DFT results

When the step CH₃CH₂I* → C₂H₅* + I* on DMPD-precovered Ru(0001) (1.3 DMPD/nm²) (1.59 nm² cell, dmpd: 2,4-dimethylpentadienyl) is calculated with optB88-vdW//rev-vdW-DF2 (remark: the same calculation in rev-vdW-DF2 missed its lab check on clean surfaces' barriers; any barrier to entering the layer is left out; further bonds break past the saddle), the energy of the transition state relative to the gas-phase reactant is -1.11 eV. When polar orthorhombic (Pca21) ZrO2 with Zn on 6.25% of the cation sites and Mo on 6.25% of the cation sites (stress-free, one quasi-random Zr28Zn2Mo2O64 cell, uniform polarization reversal through the tetragonal structure) is calculated with PBEsol (remark: not checked against measurements; the tetragonal structure is distorted), the energy of the reversed state relative to the start, with the dopants left in place is -1.7 meV per formula unit and the spontaneous polarization (half the charge switched along c) is 52.6 μC/cm². We ran r2SCAN+rVV10//rev-vdW-DF2 on dissociation of adsorbed CH₃I into CH₃* and I* on Al-terminated NiAl(100) (remark: the same calculation in rev-vdW-DF2 missed its lab check) and found that its activation barrier from the adsorbed reactant is 0.28 eV and its energy of the transition state relative to the gas-phase reactant is -0.47 eV. We ran r2SCAN on r2SCAN+rVV10 geometries on a C atom (bonded to H, O and 2 C) of intact adsorbed iPrOH on clean Pd(111) (adsorbed at a surface density of 0.95 × 10¹⁴ per cm²) and found that its Bader charge of C (ground state) is 0.47 e, its Bader charge of C (with the core hole, counting its charge) is -0.61 e and its adsorbate's gain of Bader electrons with the core hole (which overstates the charge transfer) is 0.35. When amorphous gallium zinc oxide (Ga:Zn = 2:1 in atomic ratio) with interstitial hydrogen (sample #2 (168 atoms), Fermi level at the CBM, relative to ½H₂) is calculated with DD-PBE0 (remark: a learned potential made the glass; not checked against measurements), the formation energy at the most stable site (charge +1) is 0.00 eV. We ran r2SCAN-D4//ωB97X-D3(BJ) on the gas-phase ion-pair formation e⁻ + W(NtBu)2(NMe2) → W(NtBu)2⁻ + NMe2⁺ (rearranged) + e⁻ (remark: not checked against measurements) and found that its thermochemical threshold energy at 0 K is 8.60 eV. We ran r2SCAN on cubic SrTiO₃:Zr (Pm-3m) with Zr_Ti on 3.7% of Ti sites, 6.2×10²⁰ cm⁻³ (periodic neutral impurities, r2SCAN lattice of the undoped host, spin-orbit coupling neglected) (remark: the same calculation in HSE06 missed its lab check; forms that distort the whole host were lower) and found that its calculated change in the band gap on doping (between the host-like band edges) is 0.035 eV. When Ti incorporated on the In sublattice paired with Zn incorporated on the In sublattice in bixbyite indium oxide (charge +1, spin 1/2, on the In site with 6 O at a mean 2.19 Å and the In site with 6 O at a mean 2.19 Å, about C1 symmetry, nucleus: In with 6 O at 2.12 to 2.26 Å, 2.26 Å from the atom with the most spin) is calculated with PBEsol on HSE06 geometries (remark: a lower, rearranged state exists), the quadrupole coupling eQVzz/h of ¹¹⁵In is 144 MHz and the net spin on the atom (in its Voronoi cell) is -0.004 electrons.